| Compound | Symmetry | Functional | Magnetic moment per atom [Bohr magnetons per atom] |
|---|---|---|---|
| intermetallic BaPd | No. 62 | r²SCAN | 0.00 |
| RbSiON | Pca21 | r²SCAN | 0.00 |
| NaFePd2O6 | P21/m | r2SCAN+U | 0.00 |
| hafnium zirconium sulfide (HfZrS6) | No. 6 | r2SCAN+D3 | 0.00 |
| CsIF6 | Fm-3m | GGA-PBE | 0.00 |
| BaPb2PF11 | No. 2 | r2SCAN+rVV10 | 0.00 |
| sudovikovite (platinum diselenide) | - | r2SCAN+D4 | 0.00 |
| RbRuBrF5 | P21/m | r²SCAN | 0.00 |